* RbTlClBr (P4/mmm), neutral Cl on the Br site (Cl_Br), 32-atom cell: DSH calculated widest gap near the Fermi level 5.022 eV, calculated gap between filled and empty levels 5.022 eV
* ScInW2O8 (scandium indium tungsten oxide) (P-3m1), Mo replacing W (Mo_W), 25% Mo: HSE06 hybrid DFT calculated widest gap near the Fermi level 4.509 eV, calculated gap between filled and empty levels 4.509 eV
* MgCd5STe5 (P3m1), neutral S on the Te site (S_Te) (site 2 of 5), 36-atom cell: M06-HF calculated widest gap near the Fermi level 6.270 eV, calculated gap between filled and empty levels 6.270 eV
* 2H-WSe2 (P63/mmc): DD-r²SCANH calculated widest gap near the Fermi level 1.526 eV, calculated gap between filled and empty levels 1.526 eV [lab value: band gap 1.21 eV (indirect, bulk)]
* α-PbO2-type GeO2 (Pbcn), Ru substituting for Ge, 1 in 8: HSE06 hybrid DFT calculated widest gap near the Fermi level 1.998 eV, calculated gap between filled and empty levels 1.998 eV, net spin moment of the cell 2 μB, largest spin moment on one atom 1.303 μB [lab value: undoped GeO2 (rutile, P42/mnm): band gap 4.68 eV]
* alpha-tungstic oxide (P4/ncc): HSE06 hybrid DFT calculated widest gap near the Fermi level 1.676 eV, calculated gap between filled and empty levels 1.676 eV [lab value: WO3 (P21/c): band gap 2.68 eV (bulk)]
* stannite-type Cu2CdSiTe4, Co replacing Cu (Co_Cu), 1 in 8: HSE06 hybrid DFT (remark: doubtful) calculated widest gap near the Fermi level 0.603 eV
* Li4CuNBr2 (Immm): HISS calculated widest gap near the Fermi level 2.882 eV, calculated gap between filled and empty levels 2.882 eV